Calculated properties

Task: estimate the r2SCAN meta-GGA result for MgNiIn2 in Cmcm.
Answer: worst-axis resistivity scaling figure of merit ρ0 × λ 19.1 ×10⁻¹⁶ Ω m²

Q: What does r2SCAN meta-GGA give for BiIn2Ni8 in #123?
A: The partial DOS of Ni 3d states at EF per eV and Ni atom is 0.73, the partial DOS of In 5s states at EF per eV and In atom is 0.072, the partial DOS of In 5p states at EF per eV and In atom is 0.16, the partial DOS of Bi 6s states at EF per eV and Bi atom is 0.020 and the partial DOS of Bi 6p states at EF per eV and Bi atom is 0.24.

Q: What does r2SCAN meta-GGA give for C14 Fe2Nb?
A: The saturation magnetization is 1.26 T and the electron spin polarisation at εF is 44 %.

Q: What does r2SCAN meta-GGA give for ZrFe5Si3 in P4/mmm?
A: The magnetic moment is 0.00 μ_B/atom.